## Ba3Tm2O5Cl2 (I4/mmm, No. 139), neutral vacancy on the barium sublattice (12-fold site), relative to the pure elements, supercell of 24 atoms
PET-OMat-S+D3(BJ) (machine-learned potential) results
E_f: 8.0 eV

## Mn2Zr2CGe2 (I4/mmm, No. 139), neutral vacancy on the manganese sublattice, relative to the pure elements, supercell of 35 atoms
PBEsol results
E_f: 1.9 eV